Calculated properties

optB88-vdW//r2SCAN+rVV10 run on a-Si3N4 with 4.3 NH2/nm² and 4.3 NH/nm², Mo(CO)6 adsorbed on a full inhibitor layer of benzotriazole (bound by benzotriazole + NH2* → C6H4N3* + NH3; 3.4 per nm²), less one molecule per cell,, 1.16 nm² cell (remark: not checked against measurements; one patch of a glass that a learned potential made; the slab has a lower form) finished: molecular adsorption energy (negative if bound) = -0.89 eV
rev-vdW-DF2 with spin-orbit coupling run on bilayer of WSSe (Se-W-S from the bottom) on MoSSe (S-Mo-Se from the bottom) in AbA BcB stacking, sites lettered from the bottom, anions in capitals, strained to a common lattice (remark: not checked against measurements) finished: valence band maximum relative to the vacuum above (at K) = -5.791 eV, share of the valence band maximum on layer 1 from the bottom = 1 %, share of the valence band maximum on layer 2 from the bottom = 99 %, conduction band minimum relative to the vacuum above (at 0.55 of the way from Γ to K) = -4.687 eV, share of the conduction band minimum on layer 1 from the bottom = 70 %, share of the conduction band minimum on layer 2 from the bottom = 30 %
rev-vdW-DF2 run on (110) face of bare tungsten, ordered monolayer of the carboxylic acid C11H5F17O2 (R-COOH → RCOO* + ½ H2, R = 1H,1H,2H,2H-perfluorodecyl), 3.54 molecules per nm², 1 per cell (remark: this kind of calculation missed its lab check; such changes were mostly too negative; a carboxylate has bent over, and binds through its carbon too) finished: change in work function on coating = 0.80 eV
HSE06 (partly with r2SCAN force constants) + T-matrix and Boltzmann transport run on bixbyite In2O3 (Ia-3), P on O's site, charge +1, P relaxed off the site, no free-carrier scattering, 1e20 defects/cm³ (remark: the same calculation in r2SCAN missed its lab check on dopants that give free carriers) finished: lattice thermal conductivity at 300 K (with only the defect's mass change) = 12.7 W/(m K)